Simulation summary

NTi₂ [P4₂/mnm], oxygen trapped by the titanium vacancy, O coordination: 5 Ti + 2 N by r2SCAN (remark: rough, from a coarse k-mesh) → relaxation volume ΔV_rel -2.3 Å³
(101) face of alpha-cristobalite SiO₂ carrying 4.9 hydroxyls per square nanometre as single silanols, Cl atom (bonded to Zn; accepting an H bond from O; one of 2 alike) of intact adsorbed ZnCl2, surface concentration Γ = 0.61 nm⁻² by PBEsol ΔSCF on r2SCAN+rVV10 geometries (remark: not checked against measurements) → Cl 2p3/2 BE shift (reference: Cl attached to Zn in ZnCl₂ vapor) -1.75 eV